Calculations on an I atom (bonded to Cu of the surface) of reacted SiH2I2 (split into H2ISi (on Cu and O) and I (on Cu)) on bare Cu2O(111) (coverage 0.81 per nm²) with r2SCAN ΔSCF on r2SCAN+rVV10 geometries (remark: not checked against measurements; another termination may be more stable; the surface is metastable, as it has a lower form; includes a rearrangement of the slab; other products may be lower) yield an I 3d5/2 BE shift (reference: I attached to Si in SiH₂I₂ vapor) of -2.30 eV, an I 3d5/2 CLS in the initial-state approximation, relative to I bonded to Si in isolated SiH₂I₂ molecules of -0.26 eV and a final-state relaxation contribution to the I 3d5/2 chemical shift from iodine bonded to silicon in the free SiH₂I₂ molecule of -2.04 eV.
With r2SCAN on HSE06 geometries, we obtain for the Si–N complex (Si_Hf–Nᵢ) in m-hafnium dioxide (charge +2, spin 1/2, about C1 symmetry, nucleus: O with 3 Hf at 2.05 to 2.13 Å, 2.51 Å from the atom with the most spin) (remark: in a test radical the isotropic part was over 25% off the all-electron value) a ¹⁷O isotropic hyperfine coupling constant of -6.04 MHz and a ¹⁷O dipolar hyperfine coupling T (A∥ = a_iso + 2T) of -2.35 MHz.
With PBEsol (partly with r2SCAN force constants) + T-matrix and Boltzmann transport, we obtain for In at the Zn position in zinc telluride (defects of charge +1 at 1 × 10²⁰ cm⁻³, no scattering by free electrons or holes) (remark: the same calculation in r2SCAN missed its lab check on dopants that give free carriers; the defect's scattering is probably a little low; the change in the bonds probably reaches beyond the atoms calculated) a lattice thermal conductivity at 300 K with a boundary scattering length of 20 nm of 2.68 W/m-K, a lattice thermal conductivity at 300 K with a boundary scattering length of 100 nm of 5.63 W/m-K and a lattice thermal conductivity at 300 K with a boundary scattering length of 1000 nm of 11.7 W/m-K.
With r2SCAN, we obtain for a Zn atom (bonded to 5 O; 3.49 Å from the defect) at an O vacancy (charge +2; the missing O was bonded to 2 In and 2 Zn; nearest metals In at 2.2 Å, Zn at 2.2 Å, In at 2.4 Å, Zn at 2.5 Å and Zn at 3.2 Å) in amorphous In-Zn oxide (In:Zn = 1:5) (remark: such values missed their lab check; a learned potential made the glass; the structure isn't a minimum in HSE06) a C_Q(⁶⁷Zn) of 29.9 MHz and an asymmetry ηQ of the quadrupole coupling tensor of 0.79.